Calculated properties

When Mo3Nb (P4/mmm) is calculated with hybrid DFT (HSE06), the density of states within about 0.4 eV of the Fermi level is 0.415 states/eV per atom.